Computed values

formula	symmetry	system	method	remark	surface energy per unit area [J/m²]
MnFe3 (010)	C2/m	4.8 Å thick	DFT-LDA	doubtful	3.69
Li3Bi (0001)	P63/mmc	17.0 Å thick	r²SCAN+D3(BJ)	doubtful: it includes the strain energy of another functional's geometry	0.48
L11 NiCu	R-3m	(11-20) surface, 4.9 Å film	MACE-MPA-0 (machine-learned potential)	-	1.99
L10 FePt (110)	P4/mmm	11.4 Å thick	MACE-MPA-0 (machine-learned potential)	-	2.05
Ti2Pd3 (001)	Cmcm	6.8 Å thick	MEAM (force field)	-	2.17
PbGeCSi (11-20)	P3m1	7.6 Å thick	MACE-MPA-0 (machine-learned potential)	-	0.69
Ta2BP	R-3m	(11-20) surface, 5.0 Å film	DFT (PBEsol)	-	2.73
WPtNi (100)	Imm2	4.1 Å thick	DFT (PBE)	doubtful: it includes the strain energy of another functional's geometry	2.80
TiSiC2 (11-20)	P63mc	6.4 Å thick	SevenNet-0 (machine-learned potential)	-	2.34
Ta2Si	I4/mcm	(101) surface, 5.8 Å film	DFT (PBE)	doubtful: it includes the strain energy of another functional's geometry	2.63
NbTe4 (110)	P4/mcc	9.2 Å thick	DFT (PBEsol)	-	0.22
half-Heusler MgCuBi (110)	-	9.0 Å thick	PET-MAD-S 1.6 (machine-learned potential)	-	0.72
HfZrCN (110)	P4/mmm	6.9 Å thick	DFT (PBEsol)	-	1.72
Ag2NiSn (100)	P4/nmm	6.2 Å thick	DFT (PBE)	doubtful: it includes the strain energy of another functional's geometry	0.81
In2Si2O7 (110)	C2/m	15.7 Å thick	PBE+D3	doubtful: it includes the strain energy of another functional's geometry	1.11
VNbC2 (110)	P4/mmm	8.7 Å thick	SevenNet-0 (machine-learned potential)	-	1.27
GaAlN2	P3m1	(11-20) surface, 9.4 Å film	PET-MAD-S 1.6 (machine-learned potential)	-	2.17
CoCu (10-10)	P63/mmc	8.5 Å thick	SevenNet-0 (machine-learned potential)	-	1.59
InGaAlN3 (100)	P21	14.7 Å thick	PBE+D3	doubtful: it includes the strain energy of another functional's geometry	1.82
AlB2N3 (100)	I-4m2	5.4 Å thick	WC	doubtful: it includes the strain energy of another functional's geometry	1.39
Li4AuCuSb2 (11-20)	R3m	9.0 Å thick	PET-MAD-S 1.6 (machine-learned potential)	-	0.52
HfNbCN (11-20)	P3m1	7.7 Å thick	DFT (PBEsol)	-	3.43
CuPt-ordered InGaP2 (11-20)	-	4.1 Å thick	DFT (PBEsol)	doubtful: it includes the strain energy of another functional's geometry	0.59
FeCoSi4	R-3m	(11-20) surface, 3.8 Å film	DFT (PBEsol)	doubtful	1.81
zinc-blende CdS	F-43m	(110) surface, 6.2 Å film	PET-OMat-S (machine-learned potential)	-	0.38
rutile WO2 (110)	P42/mnm	3.5 Å thick	DFT (PBEsol)	-	1.63
MgSiP2 (010)	Pna21	12.1 Å thick	r²SCAN+rVV10	doubtful: it includes the strain energy of another functional's geometry	0.89
Ti2C	R-3m	(11-20) surface, 4.6 Å film	DFT (PBE)	-	2.87
ThCu2Si2 (100)	I4/mmm	6.1 Å thick	r2SCAN meta-GGA	-	1.74
BiPO4 (001)	Cmcm	3.6 Å thick	DFT (PBEsol)	-	0.40
Ti2Ag (001)	I4/mmm	12.1 Å thick	WC	doubtful: it includes the strain energy of another functional's geometry	2.96
TiCd (100)	P4/nmm	5.7 Å thick	DFT (PBEsol)	-	1.43